Calculated properties

## RbScTe2 (space group R3m, No. 160), neutral Rb self-interstitial, 28-atom simulation cell
r²SCAN results
maximum atomic displacement in the host lattice: 0.577 angstrom

## Sr4Hf3TiO12 (space group P-1, No. 2), neutral vacancy on the O sublattice (site 1 of 6), 40-atom simulation cell
r²SCAN results
maximum atomic displacement in the host lattice: 0.122 angstrom

## Mg2Ni3In3 (space group P6_3/mcm, No. 193), neutral Mg self-interstitial, 32-atom simulation cell
r²SCAN results
maximum atomic displacement in the host lattice: 0.520 angstrom

## ScPt3Ga3 (space group R-3, No. 148), neutral Pt self-interstitial, 28-atom simulation cell
r²SCAN results
maximum atomic displacement in the host lattice: 0.196 angstrom

## In8PAs6Sb (space group Fmm2), neutral Li interstitial, 32-atom cell
r²SCAN results
maximum atomic displacement in the host lattice: 0.098 angstrom

## RbH4VO2F4 (space group C2/c, No. 15), neutral H self-interstitial, 24-atom simulation cell
r²SCAN results
maximum atomic displacement in the host lattice: 1.783 angstrom

## Ca2Pd4PAs3 (space group P-4m2, No. 115), neutral B interstitial, 40-atom simulation cell
r²SCAN results
maximum atomic displacement in the host lattice: 0.459 angstrom

## Ta3Mo (space group P-1, No. 2), neutral vacancy on the Ta sublattice (site 3 of 3), 32-atom simulation cell
r²SCAN results
maximum atomic displacement in the host lattice: 0.173 angstrom

## Au3In4Sn2 (space group P-3m1, No. 164), neutral Sn self-interstitial, 36-atom simulation cell
r²SCAN results
maximum atomic displacement in the host lattice: 0.176 angstrom

## FrHO (space group Cmc2_1, No. 36), neutral Fr self-interstitial, 36-atom simulation cell
GGA-PBEsol results
maximum atomic displacement in the host lattice: 1.005 angstrom

## MnIr4Ga3 (space group I4/mmm, No. 139), neutral C interstitial, 32-atom simulation cell
r²SCAN results
maximum atomic displacement in the host lattice: 0.349 angstrom

## ordered RuCl2.5I0.5 (space group Amm2, No. 38), neutral Xe interstitial, 32-atom simulation cell
r2SCAN+rVV10 results
maximum atomic displacement in the host lattice: 1.007 angstrom

## CeIrSb (space group Pnma), neutral Ce vacancy, 24-atom cell
r²SCAN results
maximum atomic displacement in the host lattice: 0.236 angstrom

## Nb14WFe (space group P4/mmm, No. 123), neutral vacancy on the Nb sublattice (site 5 of 5), 32-atom simulation cell
r²SCAN results
maximum atomic displacement in the host lattice: 0.200 angstrom

## Sr2IrGaO6 (space group C2/m, No. 12), neutral O self-interstitial, 30-atom simulation cell
r²SCAN results
maximum atomic displacement in the host lattice: 0.737 angstrom

## La3MoO6 (space group R-3, No. 148), neutral H interstitial, 40-atom simulation cell
HSE results
remark: not the ground state
maximum atomic displacement in the host lattice: 0.232 angstrom

## Rb2NaIrCl6 (space group I4/m, No. 87), neutral vacancy on the Cl sublattice (6-fold site), 30-atom simulation cell
GGA-PBEsol results
maximum atomic displacement in the host lattice: 0.401 angstrom

## LaFe4Al8 (space group I4/mmm), neutral O interstitial, 26-atom cell
r²SCAN results
maximum atomic displacement in the host lattice: 0.203 angstrom

## ZrSiC2 (space group P3m1, No. 156), neutral Li interstitial, 36-atom simulation cell
r²SCAN results
maximum atomic displacement in the host lattice: 0.126 angstrom

## YPt2Ge2 (space group P4/nmm, No. 129), neutral C interstitial, 30-atom simulation cell
GGA-PBEsol results
maximum atomic displacement in the host lattice: 0.265 angstrom

## ZnN6 (space group P1, No. 1), neutral Ag interstitial, 28-atom simulation cell
r²SCAN results
maximum atomic displacement in the host lattice: 0.520 angstrom

## PtZn3 (space group Pm-3m, No. 221), neutral H interstitial, 32-atom simulation cell
r²SCAN results
maximum atomic displacement in the host lattice: 0.074 angstrom

## Ta11Ru (space group C2/m, No. 12), neutral O interstitial, 24-atom simulation cell
r²SCAN results
maximum atomic displacement in the host lattice: 0.308 angstrom

## GdCu2O4 (space group I4_1/a, No. 88), neutral H interstitial, 28-atom simulation cell
GGA-PBEsol results
maximum atomic displacement in the host lattice: 0.172 angstrom